Computed values

Within r2SCAN, Ge7Pb2Si (space group Cm, #8) is found to have a density of states N(E) averaged over approximately EF ± 0.4 eV of 0.085 states/eV per atom and a largest normal-mode wavenumber at the simulation cell's Brillouin-zone center of 368.1 1/cm.
NdPt2 (space group Fd-3m, #227) was studied in HSE06, where its density of states N(E) averaged over approximately EF ± 0.4 eV equals 1.200 states/eV per atom, its spin polarization P close to the Fermi level equals 59.75 % and its highest spin magnetic moment among all atomic sites equals 3.612 Bohr magnetons.
TiW4 (space group P-1, #2) was studied in LAK, where its density of states N(E) averaged over approximately EF ± 0.4 eV equals 0.586 states/eV per atom.
Within HSE06, ZrPtPdIn (space group Imm2) is found to have a density of states N(E) averaged over approximately EF ± 0.4 eV of 0.464 states/eV per atom.